Calculated properties

| formula | space group | case | method | remark | A_iso(⁵³Cr) [MHz] | anisotropic hyperfine constant b of ⁵³Cr (A∥ = a + 2b) [MHz] |
|---|---|---|---|---|---|---|
| monoclinic ZrO₂ | P2₁/c | Cr-for-Zr substitution, charge 0, spin 1, about C1 symmetry, nucleus: Cr with 6 O at 1.79 to 2.33 Å, part of the defect and with the most spin | PBEsol on HSE06 geometries | transition-metal guests' couplings missed their lab check; the orbital term is left out, and may be large | 27.1 | -12.1 |